Computed values

Task: estimate the r²SCAN result for an In dopant on a Hf site adjacent to a Mg dopant on a Hf site in monoclinic HfO2 (net charge -1 e).
Answer: Bader charge of Hf (one atom 4.5 Å from the defect's centre) 2.65 e